First-principles data

Crystal  Space group  Case  Functional  Result
G-phase Ti6Ni7Al16  -  -  r²SCAN, with the LDA for the positron  perfect-crystal positron annihilation lifetime 141 ps
Ti5Si4  P41212  -  r²SCAN, with the LDA for the positron  perfect-crystal positron annihilation lifetime 141 ps
SrTiN2  P4/nmm  vacancy: N1  r²SCAN, with the LDA for the positron  perfect-crystal positron annihilation lifetime 165 ps; share of the positron within 2 Å of the missing N1 5 %
orthorhombic Zr3WN6  Cmc21  -  r²SCAN, with the LDA for the positron  perfect-crystal positron annihilation lifetime 148 ps
hexagonal Sc2InS  P63/mmc  -  r²SCAN, with the LDA for the positron  perfect-crystal positron annihilation lifetime 186 ps
Cu2Sb-type MnAlGe  P4/nmm  -  r²SCAN, with the LDA for the positron  perfect-crystal positron annihilation lifetime 162 ps
orthorhombic Mg2TaN3  Cmc21  -  r²SCAN, with the LDA for the positron  perfect-crystal positron annihilation lifetime 168 ps
rhombohedral In3AsSe3  R3m  -  r²SCAN, with the LDA for the positron  perfect-crystal positron annihilation lifetime 248 ps
epsilon-FeSi-type nickel monosilicide  -  -  r²SCAN, with the LDA for the positron  perfect-crystal positron annihilation lifetime 101 ps
L21 Pd2ZrAl  -  -  r²SCAN, with the LDA for the positron  perfect-crystal positron annihilation lifetime 119 ps
hexagonal Ti4GeN3  P63/mmc  -  r²SCAN, with the LDA for the positron  perfect-crystal positron annihilation lifetime 129 ps